DFT results

The point defect Cu_In in bixbyite indium oxide [Ia-3, No. 206] (charge state -1, total spin 1/2, In site with CN = 6 (avg. In–O 2.19 Å), point group ≈ C2) was studied in PBEsol on HSE06 geometries, where its N↑ − N↓ summed over all Cu atoms equals 0.63 electrons, its N↑ − N↓ summed over all In atoms equals -0.05 electrons and its N↑ − N↓ summed over all O atoms equals 0.42 electrons. Cu on Ti's site in rutile TiO2 [P42/mnm] (charge -1, spin 1, about D2h symmetry) was studied in HSE06, where its N↑ − N↓ summed over all Cu atoms equals 1.09 electrons, its N↑ − N↓ summed over all O atoms equals 0.89 electrons and its N↑ − N↓ summed over all Ti atoms equals 0.02 electrons. Within r2SCAN on HSE06 geometries, the point defect Cu_Hf in monoclinic hafnium oxide [P21/c, No. 14] (q = +1, S = 1, approximate C1 symmetry) (remark: a lower, rearranged state exists; the ground state is unsure) is found to have a N↑ − N↓ summed over all Cu atoms of 0.04 electrons, a N↑ − N↓ summed over all Hf atoms of -0.06 electrons and a N↑ − N↓ summed over all O atoms of 2.02 electrons. Within r2SCAN on HSE06 geometries, the point defect Cu_Hf in ordered Hf0.5Zr0.5O2 [Pc, No. 7] (polar orthorhombic phase, Hf and Zr in alternate (001) planes, charge -1, spin 1, about C1 symmetry) is found to have a N↑ − N↓ summed over all Cu atoms of 0.96 electrons, a N↑ − N↓ summed over all Hf atoms of 0.00 electrons, a N↑ − N↓ summed over all O atoms of 1.04 electrons and a N↑ − N↓ summed over all Zr atoms of 0.00 electrons.